r2SCAN meta-GGA run on niobium oxide arsenate (NbAsO5) (#129) finished: volume = 13.0 Å³ per atom
GAM run on ordered In0.75Ga0.25As0.5Sb0.5 (#25), +3% biaxial strain parallel to (001) finished: volume = 34.1 Å³ per atom
SOGGA run on Cd2Hg3Se2TeS2 (Pm), at 1.5 GPa finished: volume = 27.2 Å³ per atom
MACE-MPA-0 (machine-learned potential) run on SrZnSi (#62) finished: volume = 22.4 Å³ per atom